hybrid DFT (HSE06) gives Sc substituting for Zr (6-fold site) in hexagonal ZrO (space group P-62m) (5.56% Sc) a near-Fermi-level density of states (DOS, window half-width ≈ 0.4 eV) of 0.086 states/eV per atom.